{"formula": "Si-O bond breaking by H2O, with assistance from NH3, in the water-solvated Si(OH)F2-OSiH3 cluster model of SiO2", "case": "3 additional explicit H₂O, etchant at 1 mol L⁻¹, associative reaction path", "xc": "LC-ωPBE-D3(BJ)/SMD//B3LYP-D4", "remark": "this method missed its lab check; the change with temperature is unreliable", "log10(k_Eyring/s⁻¹) per bond at 80 °C with 1 mol/L etchant": 3.2}